W2Ti2S7Se (P3m1), +3% biaxial strain in the (0001) plane, other dimensions held
functional: rVV10
computed band gap: 0.0 eV

CuCd2GaSe4 (I-4), on the lattice of CuCd2GaS4
functional: GGA-PBEsol
remark: without LO-TO splitting
highest zone-center phonon frequency: 305 cm⁻¹

BaPtAlSn2 (Imm2), on the lattice of BaPtInSn2
functional: HSE06 hybrid DFT
computed band gap: 0.0 eV

Sr2OIBr (Ima2, orthorhombic), -1.5% biaxial strain in the (100) plane
functional: r²SCANh
computed smallest direct gap: 4.895 eV
energy relative to the unstrained cell: 1.951 meV/atom
mean in-plane stress, positive in tension: -0.738 GPa

CsTiO6Cl (P312, trigonal), -1.2% biaxial strain in the (0001) plane
functional: GGA-PBEsol
lowest optical phonon at the zone centre (negative if imaginary): -40.24 cm⁻¹
mean electronic relative permittivity: 3.966
long-wavelength refractive index (mean over directions): 1.991
birefringence (extraordinary less ordinary index): -0.446

Mg4GeS5 (I4, tetragonal)
functional: DFT-LDA
formation energy: -1.3 eV per atom

Zr2NiAs4 (P-4m2, tetragonal)
functional: HSE12s+SOC
volume: 18 Å³ per atom

RbCdTlCl6 (P312)
functional: DFT-LDA
remark: doubtful: it relaxed to a cell whose proportions differ from the given one's by over 8%
bulk modulus: 17 GPa